Q: What does PET-MAD-S 1.6 (machine-learned potential) give for HfZrCN [P3m1]?
A: The formation energy is -1.43 eV/atom.

Task: estimate the WC result for CGeSi [Imma] (remark: doubtful: it includes the strain energy of another functional's geometry).
Answer: formation energy 0.68 eV/atom